First-principles data

We ran LAK on fergusonite LuNbO$_4$ (under biaxial strain of +2% in the (001) plane, other dimensions fixed) and found that its theoretical band gap E$_g$ is 4.36 eV. When Al$_4$PAs$_3$ (P-4m2, no. 115) (+3% equibiaxial strain in (001)) is calculated with r2SCAN+D3(BJ), the theoretical band gap E$_g$ is 1.51 eV. We ran evGW@r2SCAN on CaPb$_3$Ga$_4$O$_{10}$ (P1, no. 1) and found that its theoretical band gap E$_g$ is 3.20 eV. We ran PBEsol on V$_6$Mo$_3$Mn$_2$Cr (Cmmm, no. 65) and found that its theoretical band gap E$_g$ is 0.00 eV.